Calculated properties

Crystal, Space group, Case, Theory, Remark, Isotropic ⁸⁹Y hyperfine coupling a [MHz], Axial ⁸⁹Y hyperfine coupling b (A∥ = a + 2b) [MHz]
monoclinic ZrO2, "P21/c, monoclinic", "pair made of Y incorporated on the Zr sublattice and Cl incorporated on the O sublattice, charge -1, spin 1/2, on the O site with 3 Zr at a mean 2.09 Å, about C1 symmetry, nucleus: Y with 6 O at 2.16 to 2.35 Å and 1 Cl at 2.67 Å, part of the defect, 3.65 Å from the atom with the most spin", DD-PBE0 on HSE06 geometries, hardly checked against measurements for such a metal; the isotropic part lacks core polarization, 0.33, 0.06
cubic Y2O3, -, "Zn incorporated on the Y sublattice, charge -2, spin 1/2, on the Y site with 6 O at a mean 2.28 Å, about C1 symmetry, nucleus: Y with 6 O at 2.29 to 2.32 Å, 3.12 Å from the atom with the most spin", r2SCAN on HSE06 geometries, this charge is never the stable one; the isotropic part lacks core polarization, -23.3, -1.54